Calculated properties

* pair of neutral N and Ir atoms in vacuum, state: lowest found, energy reference: free atoms: scalar-relativistic r2SCAN (remark: not checked against measurements) interaction energy at a separation of 0.5 Å 811.4 eV, interaction energy at a separation of 0.6 Å 445.0 eV, interaction energy at a separation of 0.7 Å 245.0 eV
* Al7BN8 (#8), Na substituting for B, ordered phase of the alloy: r2SCAN meta-GGA net atomic charge of Na from Bader analysis, defect charge state -2 0.82 e
* the reaction Al(CH3)2Cl* + CuCl* → Al(CH3)2Cl2* + Cu* on Al-terminated θ-CuAl2(001): harmonic transition-state theory on rev-vdW-DF2 (remark: this method missed its lab check on barriers; further bonds break past the saddle) common logarithm of the rate constant of the forward reaction in s⁻¹ per site, at 200 °C and unit coverages 6.3, common logarithm of the rate constant of the forward reaction in s⁻¹ per site, at 300 °C and unit coverages 7.3, common logarithm of the rate constant of the forward reaction in s⁻¹ per site, at 400 °C and unit coverages 8.0
* reaction TiI* → Ti* + I* on Si-terminated TiSi(210) (axes b < c < a): RPBE//rev-vdW-DF2 (remark: the top lies below the separated reactants or products) energy barrier for the surface reaction from the adsorbed initial state 1.05 eV
* the transition state of the gas-phase reaction HfCl4 + HOSiH2OSiH2OH → Hf(OSiH2OSiH2OH)Cl3 + HCl, singlet path; second reactant: a molecular model of a pair of neighbouring silanols; surface modeled: silica: ωB97X-D3(BJ) (remark: another of the model's groups binds in the highest saddle, which may lie too low) imaginary frequency magnitude 372 cm⁻¹, Hf–O bond length (additional bond between the reactants) 2.32 Å, Mayer bond index of the additional Hf–O bond joining the two reactants 0.35, Hirshfeld charge of the first reactant fragment -0.09 e
* clean tungsten (110) surface, reaction benzotriazole → C6H5N3* (with its ring open), surface cell area 1.13 nm²: RPBE//r2SCAN+rVV10 (remark: not checked against measurements) adsorbed-product state energy with respect to the isolated reactants -2.31 eV
* Ir(111)-(2×2) with 0.25 ML of O in fcc sites, surface Ir atom (bonded to 9 Ir, and to Cl and Ta of the adsorbate; 1.2 Å below the adsorbate-free surface's top heavy atom) beside reacted TaCl5 (split into Cl4Ta (on Ir and O) and Cl (on Ir)), coverage = 0.98/nm2: r2SCAN+rVV10 (remark: other products may be lower) minimum bond distance r_min(Ir–Ir) 2.66 Å, longest Ir–Ir bond length 2.79 Å, r(Ir_surf–Cl_ads) 2.43 Å, r(Ir_surf–Ta_ads) 3.06 Å
* amorphous In-Ga-Zn-O (In:Ga:Zn = 10:1:1), O atom (bonded to 3 In and 1 Ga; 3.51 Å from the defect) at an O vacancy holding two H (charge 0; as two H on metals; the missing O was bonded to 3 In and 1 Zn; nearest metals In at 2.1 Å, In at 2.2 Å, Zn at 2.3 Å, In at 3.1 Å and In at 3.2 Å): LAK on r2SCAN geometries (remark: such values missed their lab check; a learned potential made the glass) ¹⁷O C_Q -2.00 MHz
* SiGe (F-43m) at 6.25% Ga occupancy of the Si site (1.5×10²¹ Ga atoms per cm³), atomically ordered alloy, neutral dopants on a regular lattice, r2SCAN cell of the dopant-free crystal, SOC off: TASK on r2SCAN geometries (remark: not checked against measurements) VBM shift upon doping, with host-core alignment 0.208 eV, remaining spectral weight at the top of the valence band 95 %, Ga contribution to the valence band maximum 5.4 %, EC(doped) − EC(undoped) with the host cores aligned 0.121 eV, spectral weight PKm(k) of the conduction band edge state 98 %, CBM weight on Ga 2.3 %
* gas-phase dissociative electron attachment e⁻ + GaMe2(nBu) → GaMe2⁻ + nBu: B2GP-PLYP-D3(BJ)//ωB97X-D3(BJ) (remark: not checked against measurements) thermochemical onset at 0 K 2.12 eV
* gaseous In(dmae)⁺, doublet, cation of: (2-dimethylaminoethoxo)indium: ωB97X-D3(BJ) d(In–O) 1.994 Å, d(In–N) 2.298 Å, N-In-O bond angle 84 degrees
* [MoOF(OH)4]²⁻(aq), distorted octahedral geometry, doublet spin state: ωB97M-V/SMD//B3LYP-D4 with no outer waters Mo–F Wiberg bond index 0.32, Mo–O(oxo) Wiberg bond order 1.76, minimum Mo–OH Wiberg bond order 0.54, Mo–OH Wiberg bond order (highest value) 0.60
* O-deficient site (V_O) with 2 F added, close to the a-SiO2/a-InGaZnO4 interface, depth in a-InGaZnO4 = 3.1 Å, relative to interface 2: HSE06 hybrid DFT (remark: one site in one model; shallow levels aren't counted) stable charge q between the valence and conduction band edges of a-InGaZnO4 0.00 e
* rhombohedral barium metatitanate (#160), Cl interstitial defect, under the most favourable growth conditions for the dopant, Δμ_Cl = -1.52 eV relative to the elemental phase: r2SCAN with HSE06 band edges (remark: a lower state may be missing; the guest may have taken a host atom's site; not checked against measurements) energy of formation for net charge +1 with the electron chemical potential at the VBM 3.18 eV, energy of formation for net charge -1 with the electron chemical potential at the VBM 8.58 eV, formation energy for EF in the middle of the band gap 5.16 eV
* non-crystalline In-Zn oxide of metal composition In:Zn = 1:3, O atom (bonded to 1 In and 3 Zn; 3.15 Å from the defect) at an O vacancy holding one H (charge +1; as H on metal; the missing O was bonded to 1 In and 3 Zn; nearest metals Zn at 1.9 Å, Zn at 1.9 Å, Zn at 2.5 Å, In at 2.7 Å and In at 3.3 Å): r2SCAN meta-GGA (remark: not checked against measurements; a learned potential made the glass; the structure isn't a minimum in HSE06; without the cell's charged background, about 0.2 eV higher per unit of positive charge; with the core hole its sign may differ) O 1s binding energy shift without final-state effects, relative to the O average in the defect-free film 0.14 eV, O 1s binding energy shift without final-state effects, relative to the same atom in the absence of the defect 0.28 eV
* the gas-phase reaction Al(acac)3 + H2O → Al(OH)(acac)2 + Hacac, acac: acetylacetonato: transition-state theory on PBE0-D3(BJ)//ωB97M-V (remark: not checked against measurements; the barrier from the reactants' complex may be much higher) base-10 logarithm of the per-molecule reaction rate in s⁻¹ at 200 °C and p(co-reactant) = 100 Pa -6.7, base-10 logarithm of the per-molecule reaction rate in s⁻¹ at 300 °C and p(co-reactant) = 100 Pa -5.1, base-10 logarithm of the per-molecule reaction rate in s⁻¹ at 400 °C and p(co-reactant) = 100 Pa -3.9
* adsorbate-free Mo(110), surface Mo atom (bonded to 10 Mo, and to 2 Cl of the adsorbate; 0.1 Å above the adsorbate-free surface's top heavy atom) beside the adsorbed product of the step MoCl4* → MoCl3* + Cl* (earlier: MoCl5 dissociates at its bond to Cl), coverage = 0.89/nm2: RPBE ΔSCF on r2SCAN+rVV10 geometries (remark: its lab check passed, but had no case like this; the product may have lower forms) Fermi-referenced Mo 3d5/2 XPS binding energy calibrated to a single measured peak 227.83 eV, Mo 3d5/2 BE shift from the substrate signal -0.06 eV
* the gas-phase reaction CH3C(O)OH + SiH(NH2)3 → H2 + Si(NH2)3(OC(O)(CH3)), second reactant: a molecular model of a hydride on nitride; surface modeled: silicon nitride: CCSD(T)//ωB97X-D3(BJ) (remark: not checked against measurements) activation enthalpy at 298 K relative to the separated reactants on the singlet surface 73.0 kJ mol⁻¹
* gaseous CFClI⁺, singlet, cation of: chlorofluoroiodomethyl radical: ωB97X-D3(BJ) zero-point energy 0.254 eV
* amorphous TiO2, one Ne atom, at one cell's bottleneck, in a ring of 4 Ti and 4 O atoms, centred 0.99 Å from the nearest atom of the undisturbed glass, closest contact Ne to O 2.19 Å: PBE0-D3(BJ) on r2SCAN+rVV10 geometries (remark: not checked against measurements; a learned potential made the glass; bonds of the glass change) activation energy for permeation, from the gas phase to the top of the easiest path through the glass 2.79 eV, diffusion activation energy ED (maximum along the most favourable pathway through the glass, measured from the most stable site) 2.48 eV
* P-doped amorphous SiO2 (PSG) with eight Si atoms for every P atom (simulation cell Si32P4O74), one Xe atom, lowest-energy interstitial site of one cell, centre 3 Å from the nearest pristine host atom, shortest contact with the host Xe···O 3.25 Å: PBE0-D3(BJ) on r2SCAN+rVV10 geometries (remark: not checked against measurements; the glass is a bond-switching model; bonds of the glass change; counted from a lower form of the glass) solution energy (relative to the free gas, negative if bound) -0.12 eV
* amorphous In-Ga-Zn-O (In:Ga:Zn = 1:3:2), O atom (bonded to 3 Ga and 1 Zn at 1.92 to 2.16 Å), pristine structure from quench run 5: HSE06 on r2SCAN geometries (remark: such values missed their lab check; a learned potential made the glass) ¹⁷O C_Q 3.01 MHz
* gas-phase reaction PMeCl2 → PCl2 + Me: a collision-limit estimate on r2SCAN-D4//PBE0-D3(BJ) (remark: not checked against measurements) maximum possible log10 k∞ at 200 °C, k∞ in s⁻¹ -11.1, maximum possible log10 k∞ at 300 °C, k∞ in s⁻¹ -6.0, maximum possible log10 k∞ at 400 °C, k∞ in s⁻¹ -2.4
* [Ti(OH)(H2O)5]2+ (solvent: water), six-coordinate octahedral, total spin 1/2: ωB97M-V/SMD//B3LYP-D4 with 12 explicit outer waters average total IAO charge on the outer-sphere water molecules 0.69 e